Calculated properties

formula  space group  system  theory  remark  result
magnesium–antimony neutral-atom pair in isolation  -  lowest electronic state found, relative to the separated-atom limit  scalar-relativistic ωB97M-V  not checked against measurements  interaction energy ΔE_int at 0.6 Å 679.9 eV; interaction energy ΔE_int at 0.7 Å 424.3 eV; interaction energy ΔE_int at 0.8 Å 268.0 eV; interaction energy ΔE_int at 0.9 Å 167.2 eV; interaction energy ΔE_int at 1 Å 106.2 eV; interaction energy ΔE_int at 1.1 Å 69.38 eV
tetragonal SnO  -  Ru at an interstitial site  DD-RSH-CAM  an unsure finite-size correction; a lower state may be missing; a charge may not be stable; this method missed its lab check on levels  zero-phonon line energy E_ZPL for capture of a hole by the defect with charge +1 0.28 eV; Franck-Condon shift d_FC for capture of a hole by a center of charge +1 0.64 eV; avg. phonon energy (h⁺ capture at q = +1) 24 meV; ΔE_b (classical, nonradiative hole capture, q = +1) 0.05 eV
Cr(CO)6 on a free-standing MoS2 monolayer  -  undissociated, 0.72 molecules/nm²  RPBE-D3//r2SCAN+rVV10  not checked against measurements  electronic adsorption energy ΔE_ads, exothermic negative -0.40 eV
gas-phase dissociation ZnMe(O2CH) → ZnMe + O2CH  -  -  PBE0-D3(BJ)//ωB97X-D3(BJ)  not checked against measurements  bond strength (BDE, 0 K) 4.42 eV
dissociative electron capture by gaseous RuO(OH) to give Ru(OH) + O⁻  -  -  PBE0-D3(BJ)//ωB97X-D3(BJ)  not checked against measurements; a ground state's spin is unsure  thermodynamic threshold energy at 0 K 3.66 eV
hydrogenated amorphous silicon carbide (SiC:H) with 42% H (modelled as Si40C44H60)  -  reaction Si-CH3 + NH3 → Si-NH2 + CH4 of one molecule with one Si-CH3 bond, at one 1.88 Å bond picked as typical, with the attacked Si bonded to 4 C, and the leaving C to 3 H and 1 Si at angles of 106°, 108° and 120° to the bond, with the molecule beside it, before it reacts  r2SCAN+rVV10  the glass is a bond-switching model  distance between the attacked Si and the leaving C 1.89 Å; distance between the attacked Si and the N of the molecule 3.80 Å; r(N_mol···H_transferred) 1.02 Å; r(leaving C···transferred H) 3.83 Å
3C-SiC:In (F-43m, 0.926% of C sites, [In] = 4.5×10²⁰ cm⁻³)  -  neutral dopants in a periodic supercell, undoped r2SCAN lattice parameters, without SOC  r2SCAN meta-GGA  not checked against measurements  calculated minority-spin in-gap impurity band centroid above the valence band edge 1.48 eV; calculated bottom of the in-gap minority-spin impurity band, measured from the valence band maximum 1.42 eV; calculated minority-spin in-gap impurity band maximum above the valence band edge 1.55 eV; fractional occupancy of the in-gap impurity band in the minority-spin channel 67 %; In contribution to the minority-spin impurity band in the band gap 31 %; degree of localisation of the minority-spin in-gap impurity band on the atoms neighbouring In 25 %
NHMe2/Pt(111) (bare surface)  -  undissociated, 0.94 molecules/nm²  vdW-DF2  -  shortest N(adsorbate)-Pt(surface) bond length 2.25 Å
monoclinic HfO2  P21/c  Pb on Hf's site, net spin 1 μB at charge -1 and 0 μB at charge -2  r2SCAN meta-GGA  one charge is never the lowest (negative U); the host also self-traps holes; such barriers missed their lab check, and real ones can be far lower  E_b,p (classical, CC diagram, q = -2 before capture) 0.72 eV; hole capture barrier from Marcus theory (initial charge state -2) 0.55 eV
GaN  -  N-on-Ga antisite defect, charge +2, Cs symmetry, local vibrational mode: the 7th highest of 7, mostly of atoms other than the defect's N, in a phonon gap  r2SCAN meta-GGA  -  kinetic energy fraction of the mode localized on a N atom near the defect 0.30; fractional contribution to the kinetic energy of the mode from one nitrogen atom located 1.30 Å from the defect nitrogen 0.20; fraction of the mode's kinetic energy localized on the defect's N atom 0.10; fraction of the mode's kinetic energy on an N atom 1.41 Å from the defect N (larger fraction of 2 such atoms) 0.09; fractional contribution to the mode kinetic energy from the lesser contributor of 2 nitrogen atoms 1.41 Å from the defect's nitrogen 0.08; squared amplitude of the normalized mass-weighted eigenvector on a nearby Ga atom (larger value of 2 such atoms) 0.05
TiN  -  S substituting for N  DFT (PBEsol)  not checked against measurements  Ω_rel 10.6 Å3; slope of the defect formation energy versus biaxial strain in the (001) plane (tensile positive) -317 meV/%; slope of defect formation energy vs. axial tensile strain, uniaxial stress in the [100] direction -132 meV/%
aqueous cleavage of the Si-O bond of Si(CH3)3-OSiH3 (a cluster model of a low-k organosilicate) by water (helped by H2PO4⁻)  -  with 3 extra water molecules treated explicitly, 1 mol L⁻¹ etchant, direct pathway involving no adduct  ωB97M-V/SMD//B3LYP-D4  this method missed its lab check  activation free energy at 25 °C (largest rise from the reactants or any earlier minimum) 128.6 kJ mol⁻¹; lg(k/s⁻¹) per bond from Eyring theory at 25 °C and c(etchant) = 1 mol/L -9.7; log_10 of the per-bond second-order Eyring rate constant (M⁻¹ s⁻¹) at 25 °C in the dilute limit -9.7
second transition state in the aqueous cleavage of the Si-O bond of Si(OSi(OH)3)2F-OSi(OH)3 (a cluster model of SiO2) by acid hydrolysis with H3O⁺  -  3 further explicit waters, etchant at 1 mol/L, associative path; at this point: H transfer  ωB97M-V/SMD//B3LYP-D4  -  Wiberg bond index (WBI) for the Si-O bond to the departing group 0.45; charge of the central Si in Knizia's intrinsic atomic orbital scheme 1.96 e; leaving O atom charge (IAO) -0.90 e
reaction 8 Al(C2H5)3(g) + RuCl2(CO)3(g) → RuAl6(s) + 2 AlCl(g) + 12 C2H4(g) + 12 C2H6(g) + 3 CO(g)  -  -  RPBE//rev-vdW-DF2  this method missed its lab check, putting depositions too far uphill  E_elec(products) − E_elec(reactants) -0.17 eV; free energy of reaction, ΔG_r, at 200 °C and a partial pressure of 1 bar for each gas -12.94 eV; free energy of reaction, ΔG_r, at 300 °C and a partial pressure of 1 bar for each gas -15.42 eV; free energy of reaction, ΔG_r, at 400 °C and a partial pressure of 1 bar for each gas -17.83 eV
bond scission of adsorbed CH3CNHCH3 that gives CH3CNHCH2* and H* on ruthenium (0001)  -  -  optB88-vdW//rev-vdW-DF2  the same calculation in rev-vdW-DF2 missed its lab check  energy barrier for the surface reaction from the adsorbed initial state 0.88 eV
α-quartz SiO2  P3221  interstitial Au, charge +2, spin 1/2, about C2 symmetry  PBEsol on HSE06 geometries  -  total gold spin population 0.50 electrons; total oxygen spin population 0.50 electrons; total silicon spin population 0.00 electrons
an antiparallel bilayer of HfSe2 midway between AbC AcB and AbC BaC stacking  -  under a vertical pressure of 2 GPa, sites lettered from the bottom, anions in capitals  HSE06-D3(BJ) on r2SCAN+rVV10 geometries  not checked against measurements; sensitive to the layer spacing, which this method didn't relax  energy (enthalpy) measured from the AbC AcB registry 34.12 meV per unit cell
C  Fd-3m  Fe at an interstitial site, neutral defect with 2 unpaired electrons  r2SCAN + T-matrix and Boltzmann transport  this method missed its lab check; leaves out scattering by the defect's spin or reorientation; rough, as it's largely extrapolated to long waves  phononic thermal conductivity at 300 K with 1 × 10²¹ defects per cubic centimetre 127 W/mK
the reaction Al(N(CH3)2)3* + TiBr4* → Al(N(CH3)2)3Br* + TiBr3* on Al-terminated γ-TiAl(110)  -  -  r2SCAN+rVV10//rev-vdW-DF2  the same calculation in rev-vdW-DF2 missed its lab check; the energy of spin polarization is rev-vdW-DF2's; the program warned about an electronic state; the slab's lower magnetic state isn't used  E_TS − E_IS, with the reactants adsorbed separately as the initial state 1.03 eV
Ni2In3  P-3m1  averaged over orientations, single crystal with fully diffuse surfaces  r2SCAN + SOC + a Boltzmann size-effect model  not checked against measurements; its bulk resistivity comes from a calculation that missed its lab check  ρ(295 K) of a square wire, w = h = 5 nm 38.3 μΩ cm; ρ(295 K) of a square wire, w = h = 10 nm 23.0 μΩ cm; ρ(295 K) of a square wire, w = h = 20 nm 15.2 μΩ cm; ρ(295 K) of a square wire, w = h = 50 nm 10.4 μΩ cm
the gas-phase reaction HfCp2Br2 → HfCp2Br + Br  -  -  a collision-limit estimate on PBE0-D3(BJ)  not checked against measurements  log10 of the upper limit to the high-pressure-limit rate constant (s⁻¹) at 200 °C -24.4; log10 of the upper limit to the high-pressure-limit rate constant (s⁻¹) at 300 °C -17.2; log10 of the upper limit to the high-pressure-limit rate constant (s⁻¹) at 400 °C -12.1
hydroxylated monoclinic ZrO2(001), with 7.5 bridging OH per nm²  -  reaction O-H* + Zr(NEtMe)4 → O-Zr(NEtMe)3* + HNEtMe (first ligand exchange), 1.07 nm² cell  r2SCAN+rVV10  this method missed its lab check on barriers  maximum uphill energy along the full pathway through desorption, from any state to any later one 1.02 eV
Os  P63/mmc  free-standing [2-1-10] nanowire (d = 0.44 nm), 3 atoms per unit cell  PBEsol on rescaled r2SCAN geometries  -  maximum magnetic moment per atomic site 0.54 μ_B; minimum local magnetic moment (negative if antiparallel to the largest) 0.50 μ_B; net magnetic moment per 3-atom cell (sum of atomic moments) 1.54 μ_B
the Σ19 (331)[1-10] symmetric tilt grain boundary in fcc Au  -  -  r2SCAN meta-GGA  -  maximum interstitial hole radius (hole center to nearest nucleus) 2.28 Å